Q: What does PBEsol give for vacancy-assisted diffusion of substitutional Ga on Co sites in hcp Co (path: the lowest for long-range travel)?
A: The migration barrier is 1.14 eV.